Calculated properties

When Nd12Re5C15 (P-62m, #189) is calculated with r2SCAN, the ρλ figure of merit along the worst transport axis is 103 ×10⁻¹⁶ Ω m².